DFT results

We ran r2SCAN on Y$_2$Ir$_4$Ga$_3$Sn (space group P$\bar{4}$m2, #115) and found that its n(Ga 4p) per atom summed over filled states is 2.3, its gallium 4p band centre (filled states only, Fermi level at zero) is -3.55 eV, its n(Sn 5s) per atom summed over filled states is 1.3, its tin 5s band centre (filled states only, Fermi level at zero) is -8.42 eV, its n(Sn 5p) per atom summed over filled states is 2.5 and its tin 5p band centre (filled states only, Fermi level at zero) is -4.19 eV.

When CaCd2TeO6 (space group P21/c) is calculated with r2SCAN, the n(Cd 4d) per atom summed over filled states is 9.9, the barycentre of the filled part of the Cd 4d band referenced to the valence band edge E$_v$ is -6.29 eV, the n(Te 5s) per atom summed over filled states is 0.7, the barycentre of the filled part of the Te 5s band referenced to the valence band edge E$_v$ is -9.02 eV, the n(Te 5p) per atom summed over filled states is 1.2 and the barycentre of the filled part of the Te 5p band referenced to the valence band edge E$_v$ is -4.82 eV.

When InCr$_2$F$_6$ (space group C2, #5) is calculated with r²SCAN+U, the n(In 5s) per atom summed over filled states is 1.9, the barycentre of the filled part of the In 5s band referenced to the valence band edge E$_v$ is -2.31 eV, the n(In 5p) per atom summed over filled states is 0.4, the barycentre of the filled part of the In 5p band referenced to the valence band edge E$_v$ is -5.82 eV, the n(Cr 3d) per atom summed over filled states is 4.1 and the barycentre of the filled part of the Cr 3d band referenced to the valence band edge E$_v$ is -2.95 eV.

When Au14InAl (space group Amm2) is calculated with r2SCAN, the n(Au 5d) per atom summed over filled states is 9.7, the gold 5d band centre (filled states only, Fermi level at zero) is -4.55 eV, the n(In 5s) per atom summed over filled states is 1.3, the indium 5s band centre (filled states only, Fermi level at zero) is -6.58 eV, the n(In 5p) per atom summed over filled states is 2.5 and the indium 5p band centre (filled states only, Fermi level at zero) is -4.53 eV.

When Ba4La3F17 (space group P1) is calculated with r2SCAN, the n(Ba 5p) per atom summed over filled states is 5.9, the barycentre of the filled part of the Ba 5p band referenced to the valence band edge E$_v$ is -8.98 eV, the n(La 5d) per atom summed over filled states is 0.9, the barycentre of the filled part of the La 5d band referenced to the valence band edge E$_v$ is -2.64 eV, the n(La 4f) per atom summed over filled states is 0.2 and the barycentre of the filled part of the La 4f band referenced to the valence band edge E$_v$ is -1.90 eV.

When ScHf$_3$ (space group Pmmn, #59) is calculated with r2SCAN, the n(Sc 3d) per atom summed over filled states is 1.8, the scandium 3d band centre (filled states only, Fermi level at zero) is -1.32 eV, the n(Hf 5d) per atom summed over filled states is 3.1 and the hafnium 5d band centre (filled states only, Fermi level at zero) is -1.41 eV.

When CaMn$_4$O$_6$ (space group P2$_1$, #4) is calculated with r²SCAN+U, the n(Mn 3d) per atom summed over filled states is 5.1, the barycentre of the filled part of the Mn 3d band referenced to the valence band edge E$_v$ is -3.60 eV, the n(O 2p) per atom summed over filled states is 5.2 and the barycentre of the filled part of the O 2p band referenced to the valence band edge E$_v$ is -3.94 eV.

We ran r2SCAN on FeRuIrAl (space group F$\bar{4}$3m, #216) and found that its n(Fe 3d) per atom summed over filled states is 6.4, its iron 3d band centre (filled states only, Fermi level at zero) is -3.62 eV, its n(Ru 4d) per atom summed over filled states is 7.6, its ruthenium 4d band centre (filled states only, Fermi level at zero) is -2.35 eV, its n(Ir 5d) per atom summed over filled states is 8.1 and its iridium 5d band centre (filled states only, Fermi level at zero) is -3.16 eV.

When Zr$_6$In$_2$N (space group Fm$\bar{3}$m, #225) is calculated with r2SCAN, the n(Zr 4d) per atom summed over filled states is 2.9, the zirconium 4d band centre (filled states only, Fermi level at zero) is -1.60 eV, the n(In 5s) per atom summed over filled states is 1.1, the indium 5s band centre (filled states only, Fermi level at zero) is -6.25 eV, the n(In 5p) per atom summed over filled states is 2.5 and the indium 5p band centre (filled states only, Fermi level at zero) is -2.25 eV.

We ran r²SCAN+rVV10 on C$_6$H$_{14}$Cl$_2$CuN$_6$O$_4$ (space group P2$_1$/c, #14) and found that its n(Cu 3d) per atom summed over filled states is 9.3, its barycentre of the filled part of the Cu 3d band referenced to the valence band edge E$_v$ is -2.17 eV, its n(C 2p) per atom summed over filled states is 2.1, its barycentre of the filled part of the C 2p band referenced to the valence band edge E$_v$ is -6.47 eV, its n(O 2p) per atom summed over filled states is 4.7 and its barycentre of the filled part of the O 2p band referenced to the valence band edge E$_v$ is -3.82 eV.

We ran r2SCAN on tetragonal GaTcTi2 (space group P4/mmm, No. 123) and found that its n(Ti 3d) per atom summed over filled states is 2.9, its titanium 3d band centre (filled states only, Fermi level at zero) is -2.10 eV, its n(Tc 4d) per atom summed over filled states is 6.2, its technetium 4d band centre (filled states only, Fermi level at zero) is -2.53 eV, its n(Ga 4s) per atom summed over filled states is 1.2 and its gallium 4s band centre (filled states only, Fermi level at zero) is -7.18 eV.

We ran r2SCAN on SrCa$_2$ZnF$_8$ (space group P2/m, #10) and found that its n(Zn 3d) per atom summed over filled states is 10, its barycentre of the filled part of the Zn 3d band referenced to the valence band edge E$_v$ is -2.78 eV, its n(F 2p) per atom summed over filled states is 5.8 and its barycentre of the filled part of the F 2p band referenced to the valence band edge E$_v$ is -1.65 eV.